Computed values

Crystal & Space group & Method & Remark & Result & experimental value \\
\hline
Fe$_{2}$Pd & Fd$\bar{3}$m, #227 & r2SCAN & - & shear modulus μ 86 GPa; elastic modulus 222 GPa & - \\
LuBiO3 & R3c & r2SCAN & - & density ρ 9.40 g/cm³; ΔE vs. competing phases 42 meV atom⁻¹; cohesive energy E$_{c}$ 5.52 eV atom⁻¹ & - \\
stillwellite (CeSiBO$_{5}$) & P3$_{1}$, #144 & r2SCAN+rVV10 & - & density ρ 4.78 g/cm³; ΔE vs. competing phases -25 meV atom⁻¹; cohesive energy E$_{c}$ 6.97 eV atom⁻¹ & density = 4.61 g/cm³ (stillwellite) \\
KTiNbO$_{5}$ & Pnma, #62 & the Bethe-Salpeter equation (on r2SCAN's bands) & - & Bethe-Salpeter binding energy E$_{b}$ of the first singlet exciton 0.912 eV; exciton singlet–triplet splitting 34.3 meV; splitting between the lowest singlet and the first non-dark singlet 4 meV & - \\
Tm$_{2}$FeCo$_{2}$ & Immm, #71 & r2SCAN & - & formation energy per atom -0.2 eV atom⁻¹ & - \\
Sr$_{2}$La$_{2}$MgTi$_{3}$O$_{12}$ & P1, #1 & r2SCAN+rVV10 & - & bulk modulus B$_{0}$ 168 GPa & - \\
Sc$_{3}$Tc(11$\bar{2}$2) & P6$_{3}$/mmc, #194 & r2SCAN & perhaps lowered by a distortion & γ$_{surf}$ 1.2 J/m2 & - \\
scandium tellurate & P321, #150 & r2SCAN with the gap of HSE06, with independent particles & - & thin-film extinction coefficient (k) at λ = 193 nm 0.26; real part of the film's complex refractive index at 193 nm 2.55 & - \\
GaGeO$_{3}$ & P$\bar{3}$1m, #162 & r2SCAN & - & static dielectric constant 9 & - \\
ordered Mg$_{1.5}$Zn$_{0.5}$Au & Cmmm, #65 & r2SCAN & - & shear modulus μ 31 GPa; elastic modulus 83 GPa & - \\
magnesium chromate & Cmcm, #63 & HSE06 & - & calculated energy gap 3.9 eV & - \\
LaNi$_{3}$Ge$_{2}$ & P6$_{3}$/mmc, #194 & r2SCAN & - & charge-current spin polarization P$_{j}$ (majority spin positive) 0.00 %; smallest principal plasma frequency 3.77 eV; largest plasma energy ħω_p along any direction 5.03 eV; resistivity–mean free path product 11.6 10⁻¹⁶ Ω m²; ρλ along the best axis 10.0 10⁻¹⁶ Ω m²; product of bulk resistivity and mean free path along the least favourable axis 17.4 10⁻¹⁶ Ω m² & - \\